Calculated properties

Calculations on one impact of a neutral 5 eV Cl atom on (2×1)-reconstructed silicon (100) surface with one chlorine atom bonded to each dimer atom (perpendicular incidence, path 1.91 Å from one Si lying 1.2 Å below the top and 0.14 Å from a second Si lying 2.5 Å below the top, slab temperature 0 K) with r2SCAN molecular dynamics (remark: not checked against measurements; one trajectory, not a mean) yield a relaxed depth of the Cl that stays (below the host's highest atom, negative above it) of -0.9 Å, a number of the slab's bonds left broken (between the atoms that remain, after relaxing) of 1 and a number of new bonds in the slab (between the atoms that remain, after relaxing) of 0.00.